r²SCAN+D3(BJ) gives an isolated sheet of Br<sub>2</sub>NbS<sub>2</sub> [C2/m] (1-layer) a computed energy band gap of 1.9 eV.

HISS predicts that the (1 0 0) O<sub>3</sub>SrTc surface [C2/m] (18.2 Å thick) has an E<sub>vac</sub> − E<sub>VBM</sub> of 4.6 eV.

HSE06 gives a neutral vacant Mn site (VMn) (3-fold site) in C<sub>2</sub>Mn<sub>3</sub>Zn [P6<sub>3</sub>/mmc] (48-atom host supercell) a density of states within about 0.4 eV of the Fermi energy of 0.259 states/eV per atom, a spin polarisation of the electronic states near the Fermi level of -12.26 %, a net spin magnetic moment per cell of 56.94 μ_B and a largest local magnetic moment (spin contribution) of 2.898 μ_B.

LDA gives the (001) surface of NaReF6 [Fm-3m] (8.4 Å film) a density of states within about 0.2 eV of the Fermi energy of 0.929 states/eV per atom, a spin polarisation of the electronic states near the Fermi level of 100 % and a largest local magnetic moment (spin contribution) of 1.431 μ_B.

r2SCAN predicts that the (110) surface of Sc5Ru4In [P4/mmm] (6.8 Å film) has a surface formation energy of 1.9 J/m².

LDA gives the (0 1 0) CuIr<sub>2</sub>Si<sub>3</sub>Sr<sub>2</sub> surface [Amm2] (8.4 Å thick) a density of states within about 0.2 eV of the Fermi energy of 0.625 states/eV per atom.

PBEsol predicts that a Bi-for-Mg substitution (BiMg) in Cd<sub>3</sub>HgMg<sub>2</sub>Te<sub>6</sub> [P-4m2] (site fraction 1/8) (remark: doubtful) has a substitutional energy of 2.6 eV.

r2SCAN gives Ni2AuZn [I4/mmm] a unit cell dimension a of 3.834 Å, a cell length c of 7.001 Å, a theoretical density of 12.25 g/cc, a ⟨d<sub>NN</sub>⟩ of 2.596 Å and an average distance d<sub>avg</sub> from Au to the 12 nearest atoms of 2.634 Å.

PBEsol predicts that a Zr-for-Al substitution (ZrAl) in purple plague (AuAl<sub>2</sub>) [Fm-3m] (site fraction 1/32) (remark: doubtful) has a substitutional energy of 0.5 eV.

v2-sregTM gives AlMgNiPt [F-43m] a density of states within about 0.4 eV of the Fermi energy of 0.503 states/eV per atom.

PET-OMAD-S (machine-learned potential) predicts that ordered Pb<sub>2</sub>SnTe<sub>2.5</sub>Se<sub>0.5</sub> [C2/m] has an enthalpy of formation of -0.4 eV atom⁻¹.

r²SCAN+D3(BJ) gives Pd<sub>13</sub>Pt<sub>3</sub> [Amm2] a density of states within about 0.4 eV of the Fermi energy of 1.611 states/eV per atom.

HSE12+SOC predicts that the (1 0 0) N<sub>2</sub>SrTi surface [P4/nmm] (17.3 Å thick) has an E<sub>vac</sub> − E<sub>VBM</sub> of 4.1 eV.

HSE06 predicts that the (11-20) CoF<sub>6</sub>Rh surface [R-3] (7.4 Å thick) has a net magnetic moment μ of 0.5 μB/atom.

r2SCAN gives the (1 0 0) FeNi<sub>6</sub> surface [I4/mmm] (6.1 Å thick) a surface formation energy of 2.5 J/m².

PET-OMat-S (machine-learned potential) predicts that Hf3TiMo8 [P-4m2] has an enthalpy of formation of -0.1 eV atom⁻¹.

DD-RSH-CAM predicts that a neutral vacant Zn site (VZn) (site 3 of 3) in GaO<sub>6</sub>ScZn<sub>3</sub> [R3m] (33-atom host supercell) (remark: doubtful) has a computed widest gap in the density of states around E<sub>F</sub> of 2.305 eV.

HSE06 gives a Cd-for-Mn substitution (CdMn) in Br<sub>5</sub>Li<sub>2</sub>Mn [Cm] (site fraction 1/4) a computed widest gap in the density of states around E<sub>F</sub> of 1.267 eV, a computed electronic gap between occupied and empty levels of 0.751 eV, a net spin magnetic moment per cell of 3 μ_B and a largest local magnetic moment (spin contribution) of 4.028 μ_B.

optB88-vdW gives Co<sub>2</sub>Nb<sub>3</sub>RuSi<sub>3</sub> [Amm2] (remark: doubtful: it includes the strain energy of another functional's geometry) a ΔE<sub>mix</sub> vs. P-62m NbRuSi and P-62m NbCoSi of 5.211 meV per atom.

PET-OMat-S (machine-learned potential) gives neutral antisite Cr on the Pt sublattice (CrPt) in CrMn<sub>2</sub>Pt [P4/mmm] (relative to the pure elements, supercell of 32 atoms) an E<sub>form</sub> of 1.8 eV.

PBEsol gives the (1 0 0) BaMgO<sub>5</sub>Y<sub>2</sub> surface [Immm] (5.6 Å thick) a computed energy band gap of 2.0 eV.

PBEsol gives a Cd-for-Cu substitution (CdCu) in Au<sub>2</sub>CoCuSn<sub>4</sub> [P2/m] (site fraction 1/4) a substitutional energy of 0.8 eV.

PBEsol gives a neutral Bi vacancy in CaBi [P4/mmm] (32-atom cell, Bi-rich) (remark: doubtful) an E<sub>form</sub> of 1.2 eV.

r2SCAN gives neutral antisite Zn on the Sn sublattice (ZnSn) in Ga<sub>2</sub>N<sub>4</sub>SnZn [I-4] (40-atom host supercell) (remark: doubtful: the moment doesn't fit the electron count, so bands are partly filled on this k-mesh) a computed widest gap in the density of states around E<sub>F</sub> of 0.989 eV and a computed electronic gap between occupied and empty levels of 0.000 eV.

PBEsol+DMFT predicts that the (1 1 0) thortveitite-type manganese pyroarsenate surface (5.2 Å thick) (remark: not the ground state) has a largest local d moment surviving at long times in the paramagnet of 4.870 μ_B and a maximum short-time (τ = 0) d-shell moment of 4.883 μ_B.

r2SCAN gives a neutral vacant Ni site (VNi) in KNa<sub>2</sub>NiO<sub>2</sub> [I4/mmm] (30-atom host supercell) a mean outward displacement of first-shell atoms from the defect site of 0.044 Å and a displacement d<sub>max</sub> of the most displaced host atom of 0.878 Å.

v2-sregTM gives the (1 0 0) Cu<sub>2</sub>PdPt<sub>8</sub> surface [C2/m] (13.4 Å thick) an electron work function of 5.2 eV.

HSE06 gives the (101) surface of In4Sn [P4/nbm] (9.2 Å film) a computed energy band gap of 0.0 eV.

HSE06 gives Al<sub>3</sub>As<sub>3</sub>B<sub>5</sub>P<sub>5</sub> [P3m1] a computed widest gap in the density of states around E<sub>F</sub> of 0.309 eV and a computed electronic gap between occupied and empty levels of 0.309 eV.

HSE06 gives the (0 1 0) F<sub>6</sub>LiV surface [C2/m] (10.8 Å thick) a computed smallest valence-to-conduction band gap at the same k-point of 4.618 eV.

PBEsol+SOC gives the (001) surface plane of U2RhC2 [#139] (slab thickness = 6.2 Å) an electron work function of 3.2 eV.

PBEsol gives Al<sub>3</sub>MoTi<sub>4</sub> [Cm] a density of states within about 0.4 eV of the Fermi energy of 0.845 states/eV per atom.